Simulation summary

| Crystal | Space group | Case | Functional | Remark | Result |
|---|---|---|---|---|---|
| Ra2CuInO4 | P4/mmm | - | DFT-r2SCAN | - | calculated widest gap near the Fermi level 1.517 eV; calculated gap between filled and empty levels 1.517 eV |
| Ca3Pt2Rh2Ge4 | C2/m | Sn on the Ge site (Sn_{Ge}) (3-fold site), 1 out of 12 | AM05 | doubtful: it includes the strain energy of another functional's geometry | substitution energy 0.51 eV |
| La4SnSe3 | I4/mmm | - | DFT-PBEsol | - | volume 29.0 Å³/atom |
| Ti3ZnAl2 | P4/mmm | - | PET-OMat-S (machine-learned potential) | - | volume 16.0 Å³/atom |
| TaPd2 | Immm | (010) surface, 3.8 Å film | r2SCAN+SOC | - | calculated band gap 0.00 eV |
| SrNbNO2 | I4cm | - | MS-B86bl | - | formation energy -2.18 eV/atom |
| SrMg2P2O8 | P-3 | (10-11)-oriented surface, 3.9 Å thick film | HSE12s | - | ionization potential 7.97 eV |
| YScCu2O4 | P-3m1 | - | MACE-MPA-0+D3(BJ) (machine-learned potential) | - | shear modulus (Hill average) 32.40 GPa; Young's modulus (Hill average) 89.47 GPa; elastic constant C11 176.3 GPa; elastic constant C12 68.69 GPa; elastic constant C13 93.69 GPa; elastic constant C33 311.3 GPa |